DFT results

Bi adatom on free-standing single-layer 1H-MoS2 with a 21.8° tilt boundary of 5- and 7-fold rings containing S-S bonds, TS for passing through the sheet by r2SCAN+rVV10 → atom–sheet distance, measured from the sheet's mid-plane 0.37 Å, electrons lost by Bi according to Bader charge analysis 1.11 e, shortest Bi–S distance d_min 2.48 Å, shortest Bi–Mo distance d_min 2.75 Å, ΔE_def(sheet) 3.80 eV
NH2/NH-terminated amorphous Si3N4 (4.3 NH2/nm², 4.3 NH/nm²), reaction [C4H6O2]H* + RuO4 → [C4H6O2]ORuO2(OH)* at a full inhibitor layer of butanoic acid (bound by nPrCOOH + NH2* → C4H7O2* + NH3; 4.3 per nm²), 1.16 nm² supercell by HSE06-D3(BJ)//r2SCAN+rVV10 (remark: not checked against measurements; its edge-sharing tetrahedra may be unusually reactive; its electronic state is in doubt; one patch of a glass that a learned potential made; the slab has a lower form) → ETS − E(separated reactants) 0.55 eV, reaction barrier from the adsorbed state 1.09 eV
PH3/Cu(111) adsorption system by detailed balance with unit sticking on r2SCAN+rVV10//rev-vdW-DF2 (remark: the same calculation in rev-vdW-DF2 missed its lab check on binding energies) → log10(kd/s⁻¹) for desorption at 200 °C 5.2, log10(kd/s⁻¹) for desorption at 300 °C 6.8, log10(kd/s⁻¹) for desorption at 400 °C 7.9
In2O3 in the amorphous state, O atom (bonded to 3 In; 3.83 Å from the defect) at interstitial H (charge -1; as a hydroxyl; nearest metals In at 2.6 Å, In at 2.7 Å, In at 2.8 Å, In at 2.8 Å and In at 3.1 Å) by r2SCAN (remark: not checked against measurements; a learned potential made the glass; it may ionize in a larger cell; metals trap two of the electrons, and in HSE06 such forms are almost never as stable as charge +1; includes a lasting rearrangement of the glass; without the cell's charged background, about 0.2 eV higher per unit of positive charge; with the core hole its sign may differ) → initial-state O 1s core-level binding energy shift relative to the O average in the defect-free film -0.45 eV, initial-state O 1s core-level binding energy shift relative to the same atom in the defect-free structure -0.35 eV
Zn2SnO4 (P4122), indium at the zinc position, 4a site, CN = 6 (O), d_avg = 2.13 Å by r2SCAN → QTAIM charge of the In atom with the defect in the +1 charge state 1.94 e
gaseous AlEt2Cl, name: chlorodiethylaluminium by ωB97M-V//ωB97X-D3(BJ) → Al 3p weight in the excess-electron MO of the relaxed anion 47 %, Al 3s weight in the excess-electron MO of the relaxed anion 20 %, C 2p weight in the excess-electron MO of the relaxed anion 7 %, H 1s weight in the excess-electron MO of the relaxed anion 5 %, Cl 3p weight in the excess-electron MO of the relaxed anion 5 %, excess-electron MO fraction outside the free atoms' occupied AO shells (optimized anion) 12 %
LuPtIn (P-62m), after r2SCAN structural relaxation by r2SCAN + spin-orbit coupling + Boltzmann transport with a constant relaxation time (remark: the same calculation in r2SCAN missed its lab check on Hall coefficients for a constant mean free path; so anisotropic that a polycrystal's value can lie far from the mean) → 295 K ordinary Hall coeff. (low field, B along a, − for electrons, + for holes) 3.14 ×10⁻¹⁰ m³/C, RH (ordinary, B → 0, B ∥ c, T = 295 K, negative if electron-like) 18.7 ×10⁻¹⁰ m³/C, ordinary Hall effect (OHE) coefficient averaged over orientations at 295 K (weak field, negative for electrons) 8.31 ×10⁻¹⁰ m³/C
otherwise H-covered Si(001)-2×1, reaction GeH3Cl(g) → GeH3* + Cl* (dissociative adsorption) at the two atoms of one dimer (bare Si and bare Si), 2.36 nm² cell by RPBE//r2SCAN+rVV10 (remark: not checked against measurements) → energy change on reactant adsorption (adsorbed minus separated) 0.01 eV, E_rxn of the product vs. separated reactants -2.12 eV
amorphous InGaZnO_x (In/Ga/Zn molar ratio 4/1/1), In atom (with a share of the trapped electrons; neighbours O at 2.10, 2.15, 2.18 and 2.33 Å; nearest metal In at 3.04 Å; 5.82 Å from the defect) at interstitial H (charge -1; as a hydroxyl; nearest metals Ga at 2.4 Å, In at 2.6 Å, In at 2.7 Å, In at 2.8 Å and In at 3.2 Å) by HSE06 on r2SCAN geometries (remark: such values missed their lab check, which had only other elements; a learned potential made the glass; metals trap two of the electrons, and in HSE06 such forms are almost never as stable as charge +1; includes a lasting rearrangement of the glass) → ¹¹⁵In nuclear quadrupole coupling constant (C_Q) 290 MHz, asymmetry parameter η of the electric field gradient tensor 0.28
AlMe2(OiPr) adsorbed on bare bixbyite Y2O3(111), adsorbed without dissociation, 0.52/nm² by rev-vdW-DF2//r2SCAN+rVV10 (remark: not checked against measurements; counts from the monomer, though the vapour can be largely dimers) → adsorption energy E_ads (negative = exothermic) -3.33 eV
pristine Mo(110), Cl atom (bonded to 3 Mo of the surface) of the adsorbed product of the step MoOCl4 → MoOCl3* + Cl*, areal coverage of 0.89 per square nanometer by r2SCAN ΔSCF on r2SCAN+rVV10 geometries (remark: its lab check passed, but had no case like this; the product may have lower forms) → Cl 2p3/2 core-electron binding energy (CEBE) from EF on a scale anchored to one measured line 199.39 eV
gas-phase dissociation IrCp(C2H4)2 → Ir(C2H4)2 + Cp by r2SCAN-D4//ωB97X-D3(BJ) (remark: not checked against measurements) → energy required to break the bond at T = 0 K 3.57 eV